Computed values

| formula | symmetry | functional | result |
|---|---|---|---|
| W2Ru5Ir | I4/mmm | r2SCAN | plasma energy 6.67 eV; Fermi velocity v_F (rms) 6.02 ×10⁵ m/s; electrical resistivity times electron MFP 7.07 ×10⁻¹⁶ Ω m²; ω_p,min 6.66 eV; maximum plasma frequency 6.68 eV; product of resistivity and electron mean free path along the most favourable axis 7.07 ×10⁻¹⁶ Ω m² |
| rhombohedral SrYSe2 | No. 166 | r2SCAN+rVV10 | L* 33; CIE a* 27; CIELAB b* (+ yellow, − blue) -5; chroma in the CIE L*a*b* colour space 28 |